DFT results

crystal & space group & case & method & result \\
\hline
kesterite CZTSe & I4̄, No. 82 & (100) in-plane biaxial strain of +1% & PET-OMat-S (machine-learned potential) & E(ε) − E(0) 0.878 meV per atom; mean in-plane stress σ∥ (positive = tensile) 0.605 GPa \\
orthorhombic KRb₃Cl₄F₄ & Amm2, No. 38 & +5.4% shear, axes [001] and [100] & vdW-DF-C09 & E(ε) − E(0) 1.020 meV per atom; shear component of the stress tensor 0.254 GPa \\
trigonal Cs₂CoS₂F & P3̄m1, No. 164 & +2.25% [0001] uniaxial strain & LDA+U & E(ε) − E(0) 3.060 meV per atom; uniaxial stress (+ tensile, − compressive) 2.165 GPa \\
tetragonal SiC (silicon carbide) & P4₂/mnm, No. 136 & -3% [100] uniaxial strain & Tersoff (force field) & E(ε) − E(0) 10.26 meV per atom; uniaxial stress (+ tensile, − compressive) -10.30 GPa \\
monoclinic BaP₃ & C2/m, No. 12 & (100) in-plane biaxial strain of +3% & r²SCAN & E(ε) − E(0) 11.29 meV per atom; mean in-plane stress σ∥ (positive = tensile) 2.349 GPa \\
antiperovskite Sr₃SnO & - & (001) in-plane biaxial strain of +1.2% & GGA-PBEsol & E(ε) − E(0) 2.477 meV per atom; mean in-plane stress σ∥ (positive = tensile) 1.230 GPa \\
monoclinic Ba₄RhAsBrCl & P2/m, No. 10 & +2% [010] uniaxial strain & GGA-PBEsol & E(ε) − E(0) 1.656 meV per atom; uniaxial stress (+ tensile, − compressive) 0.778 GPa \\
HgSe & P3221 & -2.25% uniaxial strain along [1-100] & GGA-PBEsol & E(ε) − E(0) 1.272 meV per atom; uniaxial stress (+ tensile, − compressive) -0.734 GPa \\
monoclinic NaLiAu₂Pb₂Te₄ & P2, No. 3 & uniaxial [100] strain of -3%, laterally clamped & GGA-PBEsol & E(ε) − E(0) 3.620 meV per atom; uniaxial stress (+ tensile, − compressive) -1.325 GPa \\
monoclinic Ag₂CdGeSeTe₃ & Cm, No. 8 & +2% [100] uniaxial strain & vdW-DF-C09 & E(ε) − E(0) 1.213 meV per atom; uniaxial stress (+ tensile, − compressive) 0.620 GPa \\
monoclinic Au₂InAlS₂Se₂ & C2, No. 5 & (010) in-plane biaxial strain of -1% & r²SCAN & E(ε) − E(0) 1.054 meV per atom; mean in-plane stress σ∥ (positive = tensile) -0.684 GPa \\
In2BP3 & I-4m2 & -1.5% uniaxial strain along [001] & TPSS & E(ε) − E(0) 1.586 meV per atom; uniaxial stress (+ tensile, − compressive) -1.524 GPa \\
As4Se3Te3 & Cm & -3% biaxial strain in the (100) plane & PET-OMAD-S+D3(BJ) (machine-learned potential) & E(ε) − E(0) 10.99 meV per atom; mean in-plane stress σ∥ (positive = tensile) -2.531 GPa \\
ThOsH6 & R-3m & +3% biaxial strain in the (10-10) plane & MS-B86bl & E(ε) − E(0) 8.855 meV per atom; mean in-plane stress σ∥ (positive = tensile) 5.524 GPa \\
cinnabar-type mercury telluride & - & +2% (112̄0) biaxial strain, out-of-plane dimension fixed & optB88-vdW & E(ε) − E(0) 4.256 meV per atom; mean in-plane stress σ∥ (positive = tensile) 0.992 GPa \\
trigonal NaLiTa₂S₄ & P3̄m1, No. 164 & (0001) in-plane biaxial strain of -1.5% & PET-OMAD-S (machine-learned potential) & E(ε) − E(0) 5.241 meV per atom; mean in-plane stress σ∥ (positive = tensile) -3.485 GPa \\